Calculations on Ba2Ga3Al5 (space group P-4m2) with r²SCAN yield a resistivity times mean free path along worst axis of 89.5 ×10⁻¹⁶ Ω m².